formula & symmetry & system & method & remark & result \\
\hline
amorphous MoO$_3$ with an OH density of 4.1 nm⁻², as a model of native Mo oxide & - & reaction O-H* + MoO2Cl2 → O-MoOCl2(OH)*, simulation cell cross-section 1.46 nm² & rev-vdW-DF2//r²SCAN+rVV10 & not checked against measurements; one patch of a glass that a learned potential made & reaction energy from the separated reactants to the adsorbed products, with the surface annealed -0.13 eV \\
H:Si$_{0.5}$Ge$_{0.5}$(100)-(2×1) with both atoms of every dimer singly H-terminated & - & N atom (in C5H9N2, which has no bond to the surface; bonded to 3 C; one of 2 alike) of reacted 1,3-dimethylimidazol-2-ylidene (turned into C5H9N2 (with H from the slab, with no bond to the surface)), surface coverage 0.82 nm⁻² & PBEsol ΔSCF on r²SCAN+rVV10 geometries & one random arrangement of the alloy; other products may be lower; a charge-transfer final state, so the main line may lie higher & N 1s core-level binding energy (CLBE, from the surface's pre-adsorption vacuum level, aligned to one measured peak) 405.01 eV \\
Ti(CH$_2$)Cl$_3$* dissociation to TiCl$_3$* + CH$_2$* on Al$_3$Ti(110)-Al & - & - & harmonic transition-state theory on r²SCAN+rVV10//rev-vdW-DF2 & the same calculation in rev-vdW-DF2 missed its lab check on barriers; may include the slab's own magnetism & log10 of the backward rate constant in site⁻¹ s⁻¹ at 300 °C and unit coverages 6.0 \\
am-InGaZnO$_4$ & - & Ga atom (with a share of the trapped electrons; neighbours O at 1.84, 1.84 and 1.94 Å; nearest metal Ga at 2.60 Å; 2.92 Å from the defect) at an O vacancy holding one H (charge -1; as H on metal; the missing O was bonded to 1 In, 1 Ga and 1 Zn; nearest metals Zn at 2.0 Å, In at 2.1 Å, Ga at 2.2 Å, Ga at 2.6 Å and Ga at 2.9 Å) & r²SCAN ΔSCF & not checked against measurements; a learned potential made the glass; it may ionize in a larger cell; metals trap two of the electrons, and in HSE06 such forms are almost never as stable as charge +1; without the cell's charged background, about 0.2 eV higher per unit of positive charge & core-electron binding energy shift ΔCEBE of Ga 2p from the Ga mean in the defect-free film -0.68 eV \\
Pt(MeCp)(CH3)3 adsorbed on Si-terminated PtSi(011) (axes b < a < c) precovered with 3.8 N(CH3)2 per nm² & - & cell cross-section 1.58 nm^2 & rev-vdW-DF2 & this method missed its lab check on clean surfaces; it binds differently on the clean surface & coverage-induced change in adsorption energy from the clean surface (positive if weaker) 0.51 eV \\
beta-silicon nitride & P6$_3$/m, hexagonal & $\mathrm{Ga_{Si}}$ defect, defect charge of -1 & DFT (r2SCAN) & - & off-center displacement of Ga 0.04 Å \\
gas-phase protolysis Ir(C2H4)2Cp + HCOOH → Ir(C2H4)2(HCOO) + CpH & - & - & transition-state theory with Eckart tunneling on PW6B95-D3(BJ)//ωB97X-D3(BJ) & the same calculation in ωB97M-V missed its lab check on rates & log₁₀ of the second-order rate constant (cm³ molecule⁻¹ s⁻¹) in the infinite-pressure limit at 100 °C -31.6; log₁₀ of the second-order rate constant (cm³ molecule⁻¹ s⁻¹) in the infinite-pressure limit at 200 °C -28.2; log₁₀ of the second-order rate constant (cm³ molecule⁻¹ s⁻¹) in the infinite-pressure limit at 300 °C -25.9; log₁₀ of the second-order rate constant (cm³ molecule⁻¹ s⁻¹) in the infinite-pressure limit at 400 °C -24.3 \\
SiCl* dissociation to Cl* + Si* over Si-terminated TaSi$_2$(10$\bar{1}$2) & - & - & harmonic transition-state theory on rev-vdW-DF2 & this method missed its lab check on barriers; DFT didn't follow the whole path & log10 of the forward rate coefficient in s⁻¹ at 200 °C 5.1; log10 of the forward rate coefficient in s⁻¹ at 300 °C 6.3; log10 of the forward rate coefficient in s⁻¹ at 400 °C 7.2; log10 of the backward rate constant in site⁻¹ s⁻¹ at 300 °C and unit coverages 5.9 \\
gas-phase reaction GeH3(OiPr) → GeH2 + iPrOH & - & - & r²SCAN-D4//PBE0-D3(BJ) & not checked against measurements & H$_{TS}$ − H$_{reactants}$ at 298 K, single step 212.1 kJ mol⁻¹ \\
reaction Rh(EtCp)* + O* → Rh* + cyclo[C(CH2CH3)(O)CHCHCHCH]* on Rh(111) & - & - & r²SCAN+rVV10//rev-vdW-DF2 & this method puts whole depositions too far uphill; the slab's lower magnetic state isn't used & ΔE$_r$ (each adsorbed species calculated separately) 1.28 eV \\
4H-SiC & P63mc & interstitial Mn, 4H polytype, charge +1, no free-carrier scattering, 1e20 defects/cm³ & r²SCAN + T-matrix and Boltzmann transport & this method missed its lab check on dopants that give free carriers; the defect's scattering is probably a little low & average rate of phonon scattering by defects at 2 THz from bond-stiffness changes alone 0.044 ns⁻¹; average rate of phonon scattering by defects at 3 THz from bond-stiffness changes alone 0.22 ns⁻¹; average rate of phonon scattering by defects at 4 THz from bond-stiffness changes alone 0.72 ns⁻¹; average rate of phonon scattering by defects at 6 THz from bond-stiffness changes alone 4.5 ns⁻¹; average rate of phonon scattering by defects at 8 THz from bond-stiffness changes alone 48 ns⁻¹; average rate of phonon scattering by defects at 12 THz from bond-stiffness changes alone 100 ns⁻¹ \\
gaseous IrH(PF3) & - & name: hydrido(trifluorophosphine)iridium & ωB97M-V without VV10//ωB97X-D3(BJ) & - & dipole moment μ 2.93 D \\